Calculated properties

compound	symmetry	functional	density of states within about 0.2 eV of the Fermi level [states/eV per atom]
Mg2Rh	Cmcm	vdW-DF3-opt1	0.284